{"formula": "Fe2B2O5", "sg": "P-1", "case": "(10-1) surface, ending in O over Fe, B and 2 O", "xc": "r2SCAN+U", "energy of the lowest unoccupied surface state below the CBM [eV]": 0.18, "scalar surface stress ½ Tr f (positive if tensile) [N/m]": -0.1}
{"formula": "Mn4GaGeC2", "sg": "P-6m2", "case": "neutral C vacancy, C-rich", "xc": "r2SCAN", "formation energy before geometry optimization [eV]": 0.49, "ΔM_net [μ_B]": 3.5}
{"formula": "AlGaAg2Te4", "sg": "I-4, tetragonal", "case": "vacant aluminum site, at the defect's most favorable μ limit", "xc": "r2SCAN+rVV10 with HSE06 band edges", "remark": "further charges may be stable", "formation energy (EF = Eg/2) [eV]": 0.97}
{"formula": "Al2BaSe4(110)", "sg": "P4/nbm, tetragonal", "case": "terminated by a half-occupied layer of Ba, with Se beneath, from the bulk band edges", "xc": "r2SCAN+rVV10", "E_vac − E_VBM [eV]": 4.34}